Task: estimate the r²SCAN result for cubic CaIn in Pm-3m.
Answer: interband part of Im ε(ω) at a photon energy of 3 eV 8.3 and interband part of Im ε(ω) at a photon energy of 5 eV 5.6

Q: What does r²SCAN give for Cu2GaAsSe4 in I-42m?
A: The energy above the ground-state hull is 114 meV per atom, the cohesive energy per atom is 3.21 eV/atom and the calculated density is 5.29 g cm⁻³.